Computed values

Compound; Symmetry; Theory; Bulk modulus [GPa]
ordered Nb2In0.5Ga0.5C; P-6m2; DFT (PBEsol); 183
LaSc4; I4/mmm; DFT (r2SCAN); 45
ordered ZnS0.8Te0.2; Imm2; DFT (PBEsol); 71
ordered In2.5Ga0.5NBi2; C2; PET-OMat-S (machine-learned potential); 47
Ba3Au2Zn2As4; P-3m1; DFT (PBEsol); 58
La3Y2LuSb3P3; Cm; MACE-MPA-0 (machine-learned potential); 65
W2Nb2Si7Ge; I4mm; PET-MAD-S 1.6 (machine-learned potential); 176
AlMo7; P4/mmm; hybrid DFT (HSE06); 255